Calculated properties

## hydroxylated anatase TiO2(001), with 4.7 terminal OH per nm², after adsorbing 0.8 HF per nm², 1.28 nm² cell
r²SCAN+rVV10 results
remark: a rebuilt layer, which a real surface needn't reach
average Bader charge on added F atoms coordinated to 1 Ti: -0.68 e
mean F-Ti bond distance for added F coordinated to 1 Ti: 1.817 Å

## monoclinic HfO2 (space group P2_1/c), gold-on-hafnium substitution (Au_{Hf}), net spin 1 μB at charge +2 and 0 μB at charge +1
DD-r²SCAN + one-dimensional multiphonon theory with HSE06 coupling results
remark: the host also self-traps holes; from an extrapolated curve; such values missed their lab check badly, and real capture can be far faster
σp(T = 300 K) for direct multiphonon capture of a hole at a defect of charge +1: 1.8e-18 cm²

## β-Si3N4, titanium in an interstitial position (Ti_{i}), charge +2, spin 1, about S6 symmetry
r²SCAN on HSE06 geometries results
total net spin on nitrogen atoms: 0.15 electrons
total net spin on silicon atoms: 0.10 electrons
total net spin on titanium atoms: 1.75 electrons

## gas-phase dissociative electron attachment e⁻ + Ir(C5Me5)(cod) → Ir(C5Me5)⁻ + cod, cod: 1,5-cyclooctadiene
ωB97M-V//ωB97X-D3(BJ) results
remark: not checked against measurements
reaction threshold energy from thermochemistry at 0 K: 4.31 eV

## hydrogenated amorphous silicon carbide (SiC:H) with 42% H (modelled as Si40C44H60), one H2 molecule, at one cell's lowest site, centred 2.3 Å from the nearest atom of the undisturbed glass, closest contact H to H 2.07 Å, at rest
r²SCAN+rVV10 results
remark: the glass is a bond-switching model
atoms-in-molecules (AIM) net molecular charge: -0.01 e
intramolecular bond distance: 0.748 Å
maximum displacement magnitude among the glass matrix atoms: 0.06 Å
glass-network distortion energy ΔE_dist: 0.01 eV

## amorphous In-Ga-Zn-O (In:Ga:Zn = 1:3:2), O atom (neighbours Ga at 1.85 Å (which has 4 O), Ga at 1.85 Å (4 O), Zn at 1.89 Å (3 O); 2.84 Å from the defect) at an O vacancy (charge 0; the missing O was bonded to 2 Ga and 1 Zn; nearest metals Ga at 1.5 Å, Ga at 1.8 Å, Zn at 2.7 Å, Ga at 3.4 Å and Zn at 3.5 Å)
HSE06 ΔSCF on r²SCAN geometries results
remark: not checked against measurements; a learned potential made the glass
O 1s binding energy relative to the average for oxygen in the defect-free film: 0.79 eV

## decomposition of adsorbed cyclo[CH2CH2CHCHCH2CHCHCH] to adsorbed cyclo[CH2CHCHCHCH2CHCHCH] and adsorbed H on Si-terminated PtSi(011) (cell axes b < a < c)
harmonic transition-state theory on r²SCAN+rVV10//rev-vdW-DF2 results
remark: the same calculation in rev-vdW-DF2 missed its lab check on barriers; the surface itself rearranges
200 °C forward rate constant, log10(k/s⁻¹): 5.9
300 °C forward rate constant, log10(k/s⁻¹): 7.4
400 °C forward rate constant, log10(k/s⁻¹): 8.4

## a-InGaO (In:Ga = 3:1), O atom (bonded to 2 In and 2 Ga; 3.82 Å from the defect) at an O vacancy (charge 0; the missing O was bonded to 3 In; nearest metals In at 1.8 Å, In at 2.2 Å, In at 2.3 Å, In at 2.8 Å and Ga at 3.8 Å)
LAK on r²SCAN geometries results
remark: such values missed their lab check; a learned potential made the glass
¹⁷O quadrupole coupling C_Q (eQV_zz/h): 1.88 MHz